Calculated properties

Crystal	Symmetry	Case	Functional	Remark	Result
monoclinic HfO₂	P2₁/c	H–W complex (Hᵢ–W_Hf), spin magnetic moments of 1 and 2 μB in charge states +2 and +1, respectively, metastable in charge state +1	r²SCAN	the spin is unsure; the pair isn't bound at some charges; such barriers missed their lab check, and real ones can be far lower	Marcus capture barrier (electron capture at charge +2) 0.32 eV
aqueous [Zn(C3H4N2)2(OH)(H2O)]⁺	-	distorted tetrahedral, singlet, ligand bound by 2 ring N, protonated at ring N ×2; ligand, in any protonation state: imidazole	B3LYP-D4/C-PCM with no outer waters	-	bond length from Zn to the ligand's ring N 2.012 Å; bond length from Zn to hydroxide 1.908 Å; bond length from Zn to water 2.134 Å
the reaction Ni(EtCp)* → Ni* + (EtCp)* on Al-terminated Ni2Al3(10-11)	-	-	harmonic transition-state theory on r2SCAN+rVV10//rev-vdW-DF2	the same calculation in rev-vdW-DF2 missed its lab check on barriers; the surface itself rearranges; a lower minimum than the products' lies just after the saddle; DFT didn't follow the whole path	log10 of the backward rate constant in s⁻¹ (300 °C, per site at unit coverages) 3.9
adsorbed Zn cluster of size n = 4 on Ti(0001)	-	lowest-lying isomer found, unreacted with the support	r2SCAN+rVV10	this method missed its lab check; a larger cell may hold a lower, longer shape; the slab's magnetism may be an artefact; a cluster changed between flat and heaped in this method	binding energy per atom against isolated adatoms (positive if bound) 0.16 eV; energy to detach one atom as an isolated adatom 0.17 eV; energy per atom relative to the bulk metal -0.19 eV; binding energy per atom against free atoms (positive if bound) 1.87 eV; energy to split into adsorbed clusters of 2 and 2 atoms 0.28 eV
gas-phase reaction Mo(MeCp)(CO)(NO) + SiF(OH)(OSiH3)2 → MoH(OSiF(OSiH3)2)(MeCp)(CO)(NO)	-	second reactant: a molecular model of a silanol beside a fluoride; surface modeled: silica	r2SCAN-D4//ωB97X-D3(BJ)	not checked against measurements	activation enthalpy at 298 K (from separated reactants, singlet path) -54.1 kJ/mol
bare Ir(111)	-	recoil ejection of Ir from the surface, kick along the outward normal to the Ir atom, which has 9 Ir-Ir bonds to the surface and is outermost, 0.76 nm² cell at 0 K, one trajectory after a recoil of 9.783 eV	r2SCAN molecular dynamics	-	gain in potential energy (at 190.19 fs) 8.61 eV; gain in potential energy (at 250.19 fs) 8.82 eV
N₂H₄* → 2 NH₂* step on Rh(111) bearing an adlayer of 9.9 CO/nm²	-	A = 1.01 nm²	harmonic transition-state theory on rev-vdW-DF2	this method missed its lab check on clean surfaces' barriers	log10 of the forward rate constant in s⁻¹ (200 °C) 1.0; log10 of the forward rate constant in s⁻¹ (300 °C) 3.3; log10 of the forward rate constant in s⁻¹ (400 °C) 4.9; log10 of the backward rate constant in s⁻¹ (300 °C, per site at unit coverages) 1.5
Be/Ti co-doped rocksalt GaN with 4.17% Be and 4.17% Ti on the cation sites	-	relaxed lattice parameters and positions (zero stress), one Ga₄₄Be₂Ti₂N₄₈ SQS, no configurational averaging	r2SCAN+rVV10	this method missed its lab check	energy relative to the wurtzite phase 823.5 meV per formula unit
Si0.5Ge0.5(100)-(2×1), with one H on each dimer atom, then modified (H replaced by F: 6.5 per nm²)	-	recoil ejection of F from the surface, kick along the outward normal to the F atom, which has 1 F-Si bond to the surface and is outermost, 1.22 nm² cell at 0 K	r2SCAN+rVV10 on r2SCAN geometries	not checked against measurements	frozen-atom removal energy (to take neutral F far away with every atom frozen) 6.71 eV
Zn impurity at the hcp Ru (11-21)[1-100] symmetric tilt GB	-	number of solute atoms per unit GB area = 1.19 nm⁻²	RPBE	the same calculation in r2SCAN missed its lab check	segregation energy from its most stable site in bulk Ru (negative if bound) (most stable site) -0.56 eV
hydroxylated monoclinic ZrO2(-111), with 4.5 bridging OH per nm²	-	Zn atom (bonded to 2 C, and to 2 O of the surface) of intact adsorbed ZnEt2, coverage 0.75 per nm²	r2SCAN ΔSCF on r2SCAN+rVV10 geometries	not checked against measurements; a bond of the surface opens	core-level Zn 2p3/2 binding-energy shift (relative to Zn bonded to 2 C in gaseous ZnEt2) -2.81 eV; initial-state part of the Zn 2p3/2 shift (relative to Zn bonded to 2 C in gaseous ZnEt2) -1.45 eV; final-state (screening) part of the Zn 2p3/2 shift (relative to Zn bonded to 2 C in gaseous ZnEt2) -1.36 eV
clean Ge(001)-(2×1) apart from the reaction site	-	reaction SiH3* → SiH2* + H* (decomposition of an adsorbed fragment; the group's H moves to a surface Ge atom that is three or more bonds from its site, and its Si atom bonds to a surface Ge atom that is two bonds from its site) at the two atoms of one dimer (Ge-SiH3 and Sn-H), surface supercell of 2.56 nm²	RPBE//r2SCAN+rVV10	not checked against measurements; a bare dimer is flat rather than buckled in some state	reaction energy 0.65 eV; reaction energy (to the product, at the best site found) 0.05 eV
interstitial hydrogen in amorphous SnO₂	-	number of atoms: 156, sample index: 3, Fermi level: CBM, reference: ½H₂	HISS	a learned potential made the glass; not checked against measurements; includes a lasting rearrangement of the glass	formation energy at the most stable site (charge -1, as a hydroxyl beside two trapped electrons) 0.09 eV
perovskite BaTiO3 with 1 Al for Ti and 1 Nb for Ti in 8 formula units	-	lowest arrangement found, stress-free, space group Cm	r2SCAN+rVV10	not checked against measurements	mean bond length of Al 1.999 Å; shortest bond of Al 1.986 Å; effective coordination number of Al 6; largest displacement of Al from its ideal site 0.05 Å; largest displacement of O from its ideal site 0.05 Å
interstitial H near the interface of amorphous Al2O3 on bixbyite In2O3(001)	-	2.3 Å into the bixbyite In2O3 from interface 1, bonded to 1 O at charge +1, bonded to 2 In at charge -1, Fermi level at the VBM of bixbyite In2O3, against H2 molecules	HISS	one site in one model; its depth differs with its charge; not checked against measurements	formation energy (charge -1) 4.81 eV
reaction Ni(acac)2* → Ni(acac)* + acac* on Ni/Si-terminated NiSi(010) (axes b < a < c)	-	acac: acetylacetonate	rev-vdW-DF2	this method puts whole depositions too far uphill	reaction energy (each species adsorbed separately) -1.42 eV
ordered Hf₀.₅Zr₀.₅O₂	Pc	Mg–La complex (MgHf–LaHf), ordered phase of the alloy, minimum-energy defect configuration at each q	DD-r2SCAN	the pair may not be bound; not checked against measurements	lowest principal value of the elastic dipole (positive if it expands the crystal) (charge -3, Fermi level at the valence band top) 13.4 eV; middle principal value of the elastic dipole (positive if it expands the crystal) (charge -3, Fermi level at the valence band top) 25.2 eV; highest principal value of the elastic dipole (positive if it expands the crystal) (charge -3, Fermi level at the valence band top) 32.5 eV
the aqueous cleavage of the Si-O bond of Si(OH)3-OH by acid hydrolysis with H3O⁺	-	1 further explicit water, etchant at 1 mol/L, associative path	r2SCAN-D4/SMD//B3LYP-D4	this method missed its lab check; the change with temperature is unreliable; with so few waters the barrier may be far off	log10 of the Eyring rate per bond in s⁻¹ (80 °C, 1 mol/L of etchant) 2.8; log10 of the Eyring rate per bond in s⁻¹ (160 °C, 1 mol/L of etchant) 3.3
clean GaAs(111)B-(2×2) surface	-	reaction H2O(g) → OH* + H* (dissociative adsorption) at two atoms of one trimer (bare As and bare As), surface supercell of 1.66 nm²	transition-state theory on r2SCAN+rVV10	this method missed its lab check on barriers	log10 of the rate of crossing the barrier in s⁻¹ (from the gas at 1 Torr, per free site, 400 °C) -13.6; log10 of the rate of crossing the barrier in s⁻¹ (from the gas at 1 Torr, per free site, 550 °C) -10.6; log10 of the rate of crossing the barrier in s⁻¹ (from the gas at 1 Torr, per free site, 700 °C) -8.4; log10 of the rate constant of crossing the barrier in s⁻¹ (from the adsorbed state, 400 °C) -6.5; log10 of the rate constant of crossing the barrier in s⁻¹ (from the adsorbed state, 550 °C) -3.2
α-AlF3(01-12) at its sixfold site	-	ligand transfer F* + Sn(acac)2 → acac* + SnF(acac), which hands acac to a top Al atom (originally bonded to 6 F), 1.92 nm² cell	r2SCAN+rVV10	this method missed its lab check on barriers; a lower path may exist; the saddle may be that of another motion	activation barrier (from an intermediate) 1.37 eV; transition-state energy (relative to the separated reactants) -1.36 eV; reverse barrier (from the adsorbed products) 2.44 eV
ordered AlSb₀.₁₂₅As₀.₈₇₅	F-43m	H at an interstitial site (Hᵢ), ordered structure, atoms exchanged with the bulk elements	r2SCAN with HSE06 band edges	a lower state may be missing; not checked against measurements	formation energy with Fermi level in mid gap 1.07 eV; most stable charge with Fermi level in mid gap -1 e
β-Si₃N₄(0001) terminated with 6.0 OH and 6.0 NH groups per nm²	-	reaction O-H* + Si2Cl6 → O-Si(SiCl3)Cl2* + HCl (first ligand exchange; SiCl3 = trichlorosilyl), simulation cell of area 1.50 nm²	r2SCAN+rVV10	a more strongly bound state lies off this path; the gas binds more strongly elsewhere, from where a barrier would be higher	zero-point correction to the adsorption energy before reaction 0.01 eV
gaseous Mg(allyl)	-	name: (allyl)magnesium	binary-encounter-Bethe (BEB) theory on G0W0 levels//ωB97X-D3(BJ)	this method missed its lab check	peak total electron-impact ionization cross section 12.0 Å²
the reaction HF* → F* + H* on Si-terminated IrSi(011) (axes b < a < c) precovered with 10.2 F per nm²	-	1.57 nm² cell	harmonic transition-state theory on RPBE//rev-vdW-DF2	the layer has a lower arrangement that the search missed; the surface itself rearranges; counts from the reactant's rearranged layer; the search may have missed a lower arrangement of the layer; may include a further rebuilding of the surface	log10 of the reaction probability per collision from the gas (300 °C, if the layer doesn't block it) -11.2